DFT results

* Al<sub>3</sub>Sc in #221, W dopant on a Sc site (W<sub>Sc</sub>), rich limits set by the pure elements or spontaneous vacancies, ignoring other compounds: PBEsol on r²SCAN geometries (remark: not checked against measurements) solution energy (Al-rich, W from bulk W) 0.42 eV, solution energy (Sc-rich, W from bulk W) 2.30 eV
* hydroxylated m-ZrO<sub>2</sub>(-111) surface (4.5 bridging OH/nm²), reaction [C4H10O3P]H* + Hf(NMe2)4 → [C4H10O3P]Hf(NMe2)3* + HNMe2 (Hf(NMe2)4 = tetrakis(dimethylamido)hafnium) at a full inhibitor layer of butylphosphonic acid (bound by BuPO3H2 + OH* → PC4H10O3* + H2O; 4.5 per nm²), less one molecule per cell,, 1.33 nm² cell: HSE06-D3(BJ)//r²SCAN+rVV10 (remark: not checked against measurements; a chelated product may be lower; the reference layer relaxed to a lower form) reaction energy (from the separated reactants to the adsorbed products) -1.86 eV, reaction energy (from the separated reactants to the separated products) -1.15 eV
* bare TiN(100) slab, reaction [CH3O]* + Hf(NMe2)4 → NMe2* + [CH3O]Hf(NMe2)3 (Hf(NMe2)4 = tetrakis(dimethylamido)hafnium) at a full inhibitor layer of trimethoxy(propyl)silane (bound by Si(nPr)(OMe)3 → SiC5H13O2* + CH3O*; 1.7 per nm²), less one molecule per cell,, 1.78 nm² cell: optB88-vdW//r²SCAN+rVV10 (remark: not checked against measurements; in the adsorbed product the ligand only bridges to the surface) reaction energy (from the separated reactants to the adsorbed products) -1.26 eV
* amorphous SiO2 with 4.1 OH per nm², MoCl5 adsorbed on a full inhibitor layer of phenylphosphonic acid (bound by PhPO3H2 + OH* → PC6H6O3* + H2O; 3.4 per nm²), less one molecule per cell,, 1.45 nm² cell: transition-state theory on rev-vdW-DF2//r²SCAN+rVV10 (remark: not checked against measurements; one patch of a glass that a learned potential made; the slab has a lower form; with estimated vibrations) Arrhenius activation energy of molecular desorption (400 °C) 1.53 eV, log10 of the rate constant of molecular desorption in s⁻¹ (250 °C) 2.8, log10 of the rate constant of molecular desorption in s⁻¹ (400 °C) 6.1, log10 of the rate constant of molecular desorption in s⁻¹ (550 °C) 8.2
* hydroxylated monoclinic HfO2(001), with 7.6 bridging OH per nm², reaction O-H* + WF6 → O-WF5* + HF (first ligand exchange), 1.06 nm² cell: transition-state theory on rev-vdW-DF2//r²SCAN+rVV10 (remark: r2SCAN+rVV10 missed its lab check on barriers; a barrierless path may exist; other bonds change too; the saddle may be that of another motion) log10 of the rate constant of crossing the barrier in s⁻¹ (from an intermediate, 400 °C) 5.8
* isolated B⁰–K⁰ atom pair, lowest electronic state found, relative to the separate atoms: scalar-relativistic r²SCAN (remark: not checked against measurements) interaction energy (0.3 Å apart) 993.8 eV, interaction energy (0.35 Å apart) 690.2 eV, interaction energy (0.4 Å apart) 496.4 eV, interaction energy (0.45 Å apart) 369.9 eV, interaction energy (0.5 Å apart) 285.1 eV, interaction energy (0.6 Å apart) 180.6 eV
* a-SiN:H with 20 at.% H (Si<sub>44</sub>N<sub>62</sub>H<sub>26</sub> model), one CH4 molecule, at one cell's bottleneck, in a ring of 9 Si and 9 N atoms, centred 1.23 Å from the nearest atom of the undisturbed glass, closest contact H to H 1.59 Å: PBE0-D3(BJ) on r²SCAN+rVV10 geometries (remark: not checked against measurements; the glass is a bond-switching model) barrier to permeation (highest point of the easiest path through the glass, relative to the free gas) 2.96 eV, barrier to diffusion (highest point of the easiest path through the glass, relative to the lowest site) 2.76 eV
* Ga<sub>2</sub>O<sub>3</sub> in the amorphous state, O atom (bonded to 3 Ga; 2.15 Å from the defect) at an O vacancy (charge 0; the missing O was bonded to 3 Ga; nearest metals Ga at 1.3 Å, Ga at 1.7 Å, Ga at 2.4 Å, Ga at 3.3 Å and Ga at 3.7 Å): r²SCAN (remark: not checked against measurements; a learned potential made the glass; with the core hole its sign may differ) initial-state O 1s binding-energy shift (relative to its element's mean in the defect-free film) 0.51 eV, initial-state O 1s binding-energy shift (relative to the same atom without the defect) 0.66 eV
* amorphous InGaZnO<sub>4</sub> quenched at 270 K/ps, O atom (bonded to 3 Ga; 2.66 Å from the defect) at interstitial H (charge -1; as a hydroxyl; nearest metals Ga at 2.5 Å, Zn at 2.6 Å, Ga at 2.6 Å, In at 2.8 Å and Ga at 3.0 Å): r²SCAN (remark: such values missed their lab check; a learned potential made the glass; metals trap two of the electrons, and in HSE06 such forms are almost never as stable as charge +1; includes a lasting rearrangement of the glass) quadrupole coupling C_Q of ¹⁷O 5.30 MHz, field-gradient asymmetry η 0.13
* gaseous CHCl2I⁺, doublet, cation of: dichloroiodomethane: ωB97X-D3(BJ) zero-point energy 0.519 eV, lowest harmonic wavenumber 165 cm-1, highest harmonic wavenumber 3203 cm-1
* HfSi2 in Cmcm, Hf vacancy: r²SCAN (remark: not checked against measurements; a lower path may exist) migration volume (along a) 11.5 Å³, Vineyard attempt frequency (along a) 600 THz, magnitude of the saddle's imaginary frequency (along a) 2.7 THz
* gaseous Ru(chd)(CO), name: carbonyl(1,3-cyclohexadiene)ruthenium: ωB97M-V without VV10//ωB97X-D3(BJ) (remark: not checked against measurements) mean static electronic polarizability 17.1 Å³
* cyclo-CCHCH<sub>2</sub>CHCHCH adsorbed on Co(0001): rev-vdW-DF2 net Bader charge on the adsorbate -0.66 e, work function change on adsorption (one adsorbate per 0.85 nm²) -0.91 eV, highest harmonic wavenumber of the adsorbate 3031 cm-1
* gas-phase reaction GeH3(iPr) → GeH4 + propene: ωB97M-V//PBE0-D3(BJ) (remark: not checked against measurements) reaction enthalpy at 298 K 97.5 kJ/mol, Gibbs energy of reaction at 298 K and 1 bar 55 kJ/mol, Gibbs energy of reaction at 500 K and 1 bar 26 kJ/mol, Gibbs energy of reaction at 700 K and 1 bar -2 kJ/mol
* gaseous Nb(NtBu)Br⁻, quartet, anion of: bromo(tert-butylimido)niobium: ωB97M-V//ωB97X-D3(BJ) (remark: the doublet is spin-contaminated, so the true gap may differ much) electronic energy of the doublet relative to the quartet 0.16 eV
* Ta adatom on suspended single-layer 1H-MoS<sub>2</sub> with a single Nb_Mo substitution: rev-vdW-DF2 on r²SCAN+rVV10 geometries (remark: the same calculation in r2SCAN+rVV10 missed its lab check; a lower state that displaces an atom of the sheet isn't counted) binding energy (at its deepest site, against the free atom, positive if bound) 4.90 eV, energy relative to an adatom on the pristine sheet (at its deepest site) -1.73 eV
* Lu-doped wurtzite GaN with Lu on 16.7% of cation sites, (0001) film at +2% biaxial strain, one quasi-random Ga40Lu8N48 cell: LDA (remark: not checked against measurements) electromechanical coupling kt² 9.6 %
* gas-phase reaction Mo(thd)3 + H2 → MoH(thd)2 + Hthd, thd: 2,2,6,6-tetramethyl-3,5-heptanedionato: PBE0-D3(BJ) (remark: not checked against measurements; the saddle lies below the separated products; oxidative addition wasn't searched) activation enthalpy at 298 K (one step, from separated reactants) 125.6 kJ/mol, activation entropy at 298 K and 1 bar (one step, from separated reactants) -113 J/(mol K)
* HF adsorbed on Ni/Si-terminated NiSi(010) (axes b < a < c): detailed balance with unit sticking on rev-vdW-DF2 (remark: this method missed its lab check on binding energies) log10 of the desorption rate constant in s⁻¹ (200 °C) 11.8, log10 of the desorption rate constant in s⁻¹ (300 °C) 12.1, log10 of the desorption rate constant in s⁻¹ (400 °C) 12.3
* AlB2-type ScB<sub>2</sub>, (10-11) top surface, current along [-12-10], single crystal with fully diffuse surfaces: r²SCAN + a Boltzmann size-effect model (remark: not checked against measurements; its bulk resistivity comes from a calculation that missed its lab check) thin-film resistivity at 295 K (5 nm thick) 17.5 μΩ cm, thin-film resistivity at 295 K (10 nm thick) 13.0 μΩ cm, thin-film resistivity at 295 K (20 nm thick) 10.5 μΩ cm
* interstitial H near the interface of monoclinic HfO2(001) on amorphous SiO2, 3.4 Å into the amorphous SiO2 from interface 2, bonded to 1 O at charge +1, bonded to 1 Si at charge -1: HISS (remark: one site in one model; shallow levels aren't counted; its depth differs with its charge) stable charge with the Fermi level at the VBM of monoclinic HfO2 1 e, stable charge with the Fermi level at the CBM of monoclinic HfO2 -1 e
* Sn(NMe2)4 adsorbed on fluorinated wurtzite ZnO(10-10), with 11.9 F per nm², coverage 0.75 per nm², intact: r²SCAN+rVV10 (remark: the surface is metastable, as it has a lower form; a bond of the surface opens) deformation energy of the surface 1.69 eV, deformation energy of the adsorbate 0.70 eV, interaction energy of the deformed adsorbate and surface -5.09 eV, nonlocal dispersion term of the adsorption energy -0.81 eV
* C in Fd-3m, F on C's site, neutral, 1 unpaired electron, 1e20 defects/cm³: HSE06 (partly with r²SCAN force constants) + T-matrix and Boltzmann transport (remark: the same calculation in r2SCAN missed its lab check; leaves out scattering by the defect's spin or reorientation; from a small supercell, whose images affect the defect strongly) lattice thermal conductivity at 300 K (free paths limited by boundaries to 20 nm) 62.8 W/(m K), lattice thermal conductivity at 300 K (free paths limited by boundaries to 100 nm) 163 W/(m K), lattice thermal conductivity at 300 K (free paths limited by boundaries to 1000 nm) 319 W/(m K)
* cleavage of hydrogen from surface-bound SiHCl, with SiCl and H both staying adsorbed, on CoSi<sub>2</sub>(111) terminated by silicon: RPBE//rev-vdW-DF2 (remark: not checked against measurements) reaction energy (each species adsorbed separately) -0.29 eV